DFT results

At the DFT (r2SCAN) level, CaNiPdAl₅ (space group Imm2) shows a wavelength (dip in reflectance) of 570 nm and a reflectance (dip in reflectance) of 52 %.
According to DFT (r2SCAN), TiGaSb (space group P4/nmm) has a wavelength (dip in reflectance) of 670 nm and a reflectance (dip in reflectance) of 43 %.